According to HSE06, an aluminum monovacancy in Al3ScC3 (P6_3/mmc, #194) (4f site at (1/3, 2/3, 0.63)) has a (3+/3−) transition level above the valence band of 0.21 eV and a (3+/3−) transition level below the conduction band of 0.53 eV.
According to r2SCAN+rVV10 with HSE06 band edges, gadolinium replacing mercury in Hg2MgS3 (Imm2, #44) (remark: 4f levels left out) has a (+/0) donor level above the valence band of 1.53 eV and a donor ionization energy (+/0) of 0.01 eV.
At the r2SCAN with HSE06 band edges level, tantalum replacing zirconium in Zr2BaF10 (C2/c, #15) shows an acceptor ionization energy (0/−) of 7.95 eV and a (0/−) acceptor level below the conduction band of 0.34 eV.
At the HSE06 level, an indium monovacancy in InScO3 (R-3, #148) (remark: further charges may be stable) shows a (2+/+) double donor level above the valence band of 1.23 eV.
At the HSE06 level, cobalt replacing rhodium in RhSbS3 (Pnma, #62) shows an acceptor ionization energy (0/−) of 0.74 eV and a (0/−) acceptor level below the conduction band of 0.50 eV.
At the r2SCAN+rVV10 with HSE06 band edges level, interstitial Mo in WMoS4 (Amm2) (remark: further charges may be stable) shows a (2+/+) double donor level above the valence band of 0.37 eV.
According to r2SCAN with HSE06 band edges, interstitial O in LaV2O6(IO3) (Pbcm) has a (2+/+) double donor level above the valence band of 1.05 eV, a (2+/+) double donor level below the conduction band of 2.90 eV, a (+/0) donor level above the valence band of 1.13 eV and a donor ionization energy (+/0) of 2.83 eV.
According to HSE06, Zn vacancy in CdZn4Te4Se (Imm2) (site 4d at 0 0.4 0.03) (remark: further charges may be stable) has a (2+/0) transition level above the valence band of 0.00 eV, a (2+/0) transition level below the conduction band of 2.03 eV, an acceptor ionization energy (0/−) of 0.33 eV and a (0/−) acceptor level below the conduction band of 1.70 eV.
According to HSE06, chromium replacing copper in Cu3PSe3S (Cm, #8) (site 4b, x/a = 0.02, y/b = 0.26, z/c = 0.53) has a (+/0) donor level above the valence band of 0.52 eV and a donor ionization energy (+/0) of 0.61 eV.
According to HSE06, a hydrogen interstitial in FeAs4 (C222_1, #20) has a (+/−) transition level above the valence band of 1.36 eV and a (+/−) transition level below the conduction band of 0.14 eV.
At the r2SCAN with HSE06 band edges level, nitrogen replacing oxygen in Rh2O3(II)-type indium(III) oxide (8d site (0.15, 0.39, 0.4)) shows an acceptor ionization energy (0/−) of 2.10 eV and a (0/−) acceptor level below the conduction band of 0.37 eV.
At the HSE06 level, a hydrogen interstitial in Al2CaBa2As4 (C2/m, #12) shows a (+/−) transition level above the valence band of 0.60 eV and a (+/−) transition level below the conduction band of 0.23 eV.
At the HSE06 level, an arsenic interstitial in Zn3LaAs3 (Pnma, #62) (remark: further charges may be stable) shows a (+/−) transition level above the valence band of 0.36 eV and a (+/−) transition level below the conduction band of 0.08 eV.
According to r2SCAN with HSE06 band edges, La on Hg's site in Mg3HgO4 (Cmmm) (remark: further charges may be stable) has a (+/0) donor level above the valence band of 2.14 eV.
According to r2SCAN with HSE06 band edges, iron replacing hafnium in Hf2ON2 (P1, #1) (site 1a: 0.53 0.76 0.72) (remark: further charges may be stable) has a (+/0) donor level above the valence band of 0.39 eV.
At the DD-RSH-CAM level, titanium replacing lanthanum in LaHPo (P-6m2, #187) shows a (+/0) donor level above the valence band of 0.85 eV, a donor ionization energy (+/0) of 1.46 eV, an acceptor ionization energy (0/−) of 1.54 eV and a (0/−) acceptor level below the conduction band of 0.77 eV.